the relaxation of a second structure type (r2SCAN) run on chalcopyrite MgSiAs2 (I-42d) finished: DFT bandgap difference (α-NaFeO2 type minus original structure) = -1.53 eV, relative volume change on going to the α-NaFeO2-type phase = -19.7 %
the relaxation of a second structure type (r2SCAN+rVV10) run on chalcopyrite InAgTe2 finished: DFT bandgap difference (α-NaFeO2 type minus original structure) = -0.56 eV, relative volume change on going to the α-NaFeO2-type phase = -20.2 %